First-principles data

When L12 CoPt3 (ε_biax = -1.5% in the (001) plane) is calculated with PET-OMat-S (machine-learned potential), the E_strain is 5.572 meV per atom and the average of the two in-plane principal stresses (tension taken as positive) is -4.265 GPa.

We ran RPA@r2SCAN on sulfurous anhydride (No. 41) and found that its formation enthalpy is -1.12 eV atom⁻¹.

We ran r2SCAN on MnCoGa (No. 107) and found that its formation enthalpy is -0.28 eV atom⁻¹.

When Ba5Te3SSe (No. 8) (shear strain of +5.4% between the [001] and [010] directions) is calculated with HSE06, the calculated bandgap is 2.29 eV.

When La2Au3Si (Pmm2) is calculated with vdW-DF-cx (remark: doubtful: it includes the strain energy of another functional's geometry), the formation enthalpy is -0.75 eV atom⁻¹.

We ran MACE-MPA-0 (machine-learned potential) on BaCaZn2Ge2 (No. 164) and found that its volume per atom is 24.6 A^3/atom.

We ran MACE-MPA-0 (machine-learned potential) on CaYbCo4Ge4 (No. 65) and found that its shear sound speed (polycrystalline) is 2.727 km s⁻¹ and its Debye characteristic temperature from elastic data is 357.1 K.

We ran r2SCAN on AcSBr (P4/nmm) (+1.2% uniaxial strain along [001]) and found that its average transverse strain is -0.243 %.

We ran r2SCAN on Pb2Hg2Se3Te (No. 160) and found that its formation enthalpy is -0.29 eV atom⁻¹.

When In5P4As (R3m) is calculated with PBEsol, the lowest zone-center optical phonon frequency (negative if imaginary) is 34.65 cm-1, the direction-averaged lattice contribution to the thermal conductivity at 300 K is 28.73 W/(m·K), the phonon thermal conductivity κph in the plane normal to c at 300 K is 30.38 W/(m·K) and the lattice thermal conductivity (κxx + κyy + κzz)/3 at 300 K with one isotope per element is 28.85 W/(m·K).

When Sn5Ge4Si (No. 160) is calculated with r2SCAN, the volume per atom is 28.7 A^3/atom.

We ran r2SCAN on NiAs-type titanium monoarsenide (shear strain of +3% between the [11-20] and [1-100] directions) and found that its mean nearest-neighbor separation is 2.593 Å, its minimum first-shell distance around Ti is 2.593 Å and its maximum distance from Ti to its first-shell neighbors is 2.611 Å.